Computed values

With r²SCAN+rVV10, we obtain for the ligand transfer F* + BCl3 → Cl* + BFCl2, which hands Cl to a top Sn atom (originally bonded to 5 O and 1 F) on rutile SnO2(110) fluorinated to a coverage of 9.3 F atoms/nm² (1.29 nm² surface cell) (remark: sensitive to the slab's thickness) a zero-point correction to the adsorption energy before reaction of 0.02 eV and a zero-point correction to the reaction energy (from the separated reactants to the separated products) of 0.02 eV.
With r²SCAN+rVV10, we obtain for P21/c HfO2 with 12.5% of the cations replaced by Y and 12.5% by Ta (zero stress, one Hf24Y4Ta4O64 special quasirandom structure (SQS)) a mean Born effective charge of Y of 3.93 e, a mean Born effective charge of Hf of 5.17 e, a mean Born effective charge of Ta of 6.19 e and a mean Born effective charge of O of -2.57 e.
With ωB97M-V//ωB97X-D3(BJ), we obtain for the gas-phase dissociation WF6(NMe3) → WF5(NMe3) + F (remark: not checked against measurements) a bond dissociation energy at 0 K of 3.66 eV.
With PBEsol + dilute-defect thermodynamics with r²SCAN vibrations, we obtain for Ni vacancy in Al3Ni (Pnma) (remark: the same calculation in r2SCAN missed its lab check on diffusion in compounds) a log10 of the equilibrium concentration per lattice site at 400 °C (stoichiometric crystal) of -7.2, a log10 of the equilibrium concentration per lattice site at 400 °C (0.2 at.% excess Al) of -2.6 and a log10 of the equilibrium concentration per lattice site at 400 °C (0.2 at.% excess Ni) of -10.7.
Calculations on an M-phase (P21/c) Hf0.5Zr0.5O2 (001) film with 6 layers of metal ions and vacuum on both sides (Hf and Zr ordered on alternate planes, bare 1×2 slab) with r²SCAN+rVV10 (remark: not checked against measurements) yield a mean bond length of O bound to 2 cations (at the surface) of 1.97 Å, a mean Bader charge of O bound to 2 cations (at the surface) of -1.23 e, a mean bond length of O bound to 3 cations (at the surface) of 2.10 Å, a mean Bader charge of O bound to 3 cations (at the surface) of -1.33 e, a mean bond length of O bound to 4 cations (at the surface) of 2.24 Å and a mean Bader charge of O bound to 4 cations (at the surface) of -1.38 e.
Calculations on slip by 1/2[1-10] on (111) in gold dialuminide (Fm-3m, No. 225) (narrowly spaced planes, interplanar spacing 0.87 Å) with LDA on r²SCAN geometries (remark: not checked against measurements) yield a unstable stacking fault energy (relaxed only along the normal) of 2168 mJ/m².
Calculations on an Al interstitial defect in β-moly disilicide (P6222, No. 180) with r2SCAN (remark: the spin is unsure; a lower state may be missing; the guest may have taken a host atom's site) yield a unpaired electrons (charge +3) of 0.0, a unpaired electrons (charge +2) of 1, a unpaired electrons (charge +1) of 0.0 and a local moment on the Al atom (charge +2, in its PAW sphere) of 0.00 μB.
With r²SCAN+rVV10, we obtain for antipolar orthorhombic (Pbca) ZrO2 with Al on 6.25% of the cation sites and Ta on 6.25% of the cation sites (stress-free, one quasi-random Zr28Al2Ta2O64 cell) a volume per cation site of 33.00 Å³.
Calculations on the gas-phase adduct of CuCl with SiH4 preceding the silylation step that forms Cu(SiH3) and HCl (in the singlet electronic state) with ωB97X-D3(BJ) yield an entropy at 298 K and 1 bar relative to the separated reactants of -101.4 J/(mol K), a Cu-H distance (additional bond between the two reactants) of 1.60 Å, a Cu-H Mayer bond order (additional bond between the two reactants) of 0.38 and a total Hirshfeld charge on the first reactant's atoms of -0.11 e.
Calculations on a pair made of a Si-site vacancy and Sn substituting for Ge in zinc-blende SiGe (an ordered alloy, charge -2, atom: Si with 3 Ge at 2.40 to 2.44 Å and 1 Sn at 2.74 Å, 2.3 Å from the defect) with PBEsol ΔSCF on r²SCAN geometries (remark: such values missed their lab check; one k-point can split like atoms by about 0.3 eV; the frozen core may make Si's shifts 10 to 20% too large) yield a core-level Si 2p binding-energy shift (relative to the perfect crystal) of -0.83 eV.
With r²SCAN+rVV10, we obtain for the removal of one surface atom as AlBr3(g) on Br-substituted α-Al2O3(0001) (initially bare, 2.9 O replaced per nm², 2 Br per replaced O) (1.37 nm² surface cell) (remark: not checked against measurements; a rebuilt layer, which a real surface needn't reach; an upper bound) a removal energy (at the easiest site found, with any ligands taken from the surface) of 5.64 eV.
Calculations on Ca-doped wurtzite ZnO with Ca on 16.7% of cation sites (zero external stress, random alloy modelled by one Zn40Ca8O48 SQS, no domain walls) with r²SCAN+rVV10 yield a clamped-ion piezoelectric constant e33 of -0.60 C/m², an internal-strain part of the piezoelectric constant e33 of 2.25 C/m² and a clamped-ion elastic constant C33 of 268 GPa.
Calculations on the reaction Ni(cyclo[CCHCHCHCH])(CH2CHCH2)* → Ni(CH2CHCH2)* + cyclo[CCHCHCHCH]* on Ni-terminated δ-Ni2Si(100) (axes b < a < c) with optB88-vdW//rev-vdW-DF2 (remark: the same calculation in rev-vdW-DF2 missed its lab check) yield an activation barrier from the adsorbed reactant of 0.55 eV.
With harmonic transition-state theory on rev-vdW-DF2, we obtain for SiH3SiHSiH3* dissociation into SiH3SiH* and SiH3* on the Co/Si-terminated CoSi2(110) surface (remark: this method missed its lab check on barriers; an adsorbate has partly split; the barrier may be far too high, as the path may not begin at the reactant's lowest pose; no saddle, as the path falls straight to the products) a log10 of the forward rate constant in s⁻¹ (200 °C) of 5.8, a log10 of the forward rate constant in s⁻¹ (300 °C) of 7.2 and a log10 of the forward rate constant in s⁻¹ (400 °C) of 8.1.
With HSE06 on r²SCAN geometries, we obtain for an In atom (neighbours O at 2.05, 2.14, 2.17, 2.23 and 2.42 Å; H at 2.12 Å; nearest metal Zn at 3.03 Å; 2.12 Å from the defect) at an O vacancy holding two H (charge +1; as two H on metals; the missing O was bonded to 2 In and 1 Zn; nearest metals Zn at 1.8 Å, In at 2.1 Å, In at 2.2 Å, In at 3.2 Å and In at 3.4 Å) in non-crystalline In-Zn oxide of metal composition In:Zn = 1:1 (remark: a learned potential made the glass; the structure isn't a minimum in HSE06; this form is never the stable one in HSE06) a net s spin on the atom (in its PAW sphere) of -0.002 electrons, a net p spin on the atom (in its PAW sphere) of 0.000 electrons and a net d spin on the atom (in its PAW sphere) of 0.002 electrons.
Calculations on a free-standing 3.1 nm thick (111) film of copper (Fm-3m, No. 225) (15 atomic planes, ordered array of 9 H adatoms per nm² on the upper surface) with RPBE on rescaled r²SCAN geometries (remark: this method missed its lab check on elements' work functions) yield a work function (mean of the top and bottom faces) of 4.62 eV.